When Ba₂BiK₂Sb (#115) ((1+1) SL) is calculated with DFT (r2SCAN), the formation energy from the elements is -0.93 eV per atom. When IrPdTi₆ (#139) is calculated with PET-OMat-S (machine-learned potential) (remark: without LO-TO splitting), the ω_max(Γ) is 275 cm-1. When Mo2Co (I4/mcm) (on the lattice of Ta2Co) is calculated with rVV10, the density of states N(E) averaged over approximately EF ± 0.2 eV is 1.291 states/eV per atom. We ran hybrid DFT (HSE06) on Y4AlGa3O12 (P-1) and found that its calculated band gap Eg is 6.29 eV. When AsF₅Rb₂ (#107) is calculated with hybrid DFT (HSE06), the average volume per atom is 20.3 Å³ per atom. When InO₄Rh (#14) is calculated with SevenNet-l3i5 (machine-learned potential), the lowest zone-center optical phonon frequency (negative if imaginary) is 83.03 cm-1. When V2SnWS8 (Pmm2) is calculated with PBEsol+DMFT, the largest persistent d-electron local moment in the paramagnet is 0.921 μB, the largest instantaneous d-shell moment m_inst is 1.926 μB and the ratio of the quasiparticle effective mass to the band mass is 1.854. We ran HSE06+D3(BJ) on Br₆TiV (#162) and found that its calculated band gap Eg is 1.37 eV. When HfNi2Si2 (I4/mmm) (+1% uniaxial strain along [001]) is calculated with revTPSS, the average volume per atom is 13.2 Å³ per atom. When C₄Hf₃Nb (#65) is calculated with DFT-PBEsol, the resistivity ρ at 300 K is 15.2 μΩ cm. When Mg₄SSe₃ (#38) is calculated with DFT (r2SCAN), the ω_max(Γ) of the simulation cell is 327.2 cm-1. We ran hybrid DFT (HSE06) on YZrAl (P4/nmm) and found that its formation energy from the elements is -0.33 eV per atom.